Q: What does WC give for ordered Sc₀.₅In₀.₅N [Pna2₁, no. 33] (remark: doubtful: it includes the strain energy of another functional's geometry)?
A: The energy relative to the R-3m structure is 64.10 meV/atom.

Q: What does r2SCAN meta-GGA give for Ni3Fe [Fm-3m] (remark: doubtful: it includes the strain energy of another functional's geometry)?
A: The energy relative to the R-3m structure is 18.60 meV/atom.